Calculated properties

compound	system	theory	remark	isotropic ⁶⁷Zn hyperfine coupling [MHz]	principal ⁶⁷Zn hyperfine value (smallest in size) [MHz]	principal ⁶⁷Zn hyperfine value (middle in size) [MHz]	principal ⁶⁷Zn hyperfine value (largest in size) [MHz]
amorphous GaZnO_x (Ga/Zn = 1/2)	Zn atom (neighbours O at 1.98, 1.98, 2.02 and 2.36 Å; nearest metal Zn at 2.81 Å; 1.38 Å from the defect) at an O vacancy (charge +1; the missing O was bonded to 1 Ga and 2 Zn; nearest metals Zn at 1.4 Å, Ga at 1.8 Å, Zn at 3.0 Å, Zn at 3.3 Å and Ga at 3.4 Å)	LAK on r²SCAN geometries	not checked against measurements; a learned potential made the glass; the isotropic part lacks core polarization; this form is never the stable one in HSE06	51.9	42.9	50.4	62.5
amorphous InGaZnO4 of low density (5.24 g/cm³)	Zn atom (neighbours O at 1.91, 1.98 and 2.06 Å; nearest metal Ga at 2.83 Å; 2.35 Å from the defect) at an O vacancy holding one H (charge 0; as H on metal; the missing O was bonded to 2 In and 2 Zn; nearest metals In at 2.1 Å, Zn at 2.4 Å, In at 2.4 Å, Zn at 2.6 Å and Ga at 4.1 Å)	LAK on r²SCAN geometries	not checked against measurements; a learned potential made the glass; the isotropic part lacks core polarization; this form is never the stable one in HSE06	62.6	54.5	58.7	74.5
amorphous In-Ga-Zn-O (In:Ga:Zn = 1:3:6)	Zn atom (neighbours O at 1.86, 1.90, 1.92 and 2.28 Å; nearest metal Zn at 2.89 Å; 2.9 Å from the defect) at interstitial H (charge 0; as H on metal; nearest metals Zn at 1.8 Å, Ga at 2.8 Å, Zn at 2.9 Å, Zn at 3.0 Å and Zn at 3.2 Å)	DFT (r2SCAN)	a learned potential made the glass; the structure isn't a minimum in HSE06; the isotropic part lacks core polarization; this form is never the stable one in HSE06	-5.0	-4.8	-4.9	-5.2